{"compound": "bilayer of MoSSe (Se-Mo-S from the bottom) on MoSSe (S-Mo-Se from the bottom) in AbA AbA stacking", "system": "biaxially strained by -4%, stacking written from the bottom layer up, anion sites capitalized", "method": "r2SCAN+rVV10", "remark": "not checked against measurements", "energy relative to AbA BcB stacking [meV per unit cell]": 55.48, "interlayer gap Δz between the interfacial atomic planes [Å]": 3.870}
{"compound": "WSSe bilayer halfway between AbA BcB and AbA CaC stacking, lower layer Se-W-S and upper layer S-W-Se from the bottom", "system": "biaxially strained by +2%, stacking written from the bottom layer up, anion sites capitalized", "method": "optB86b-vdW", "remark": "not checked against measurements; sensitive to the choice of valence shells", "energy relative to AbA BcB stacking [meV per unit cell]": 17.10, "interlayer gap Δz between the interfacial atomic planes [Å]": 3.117}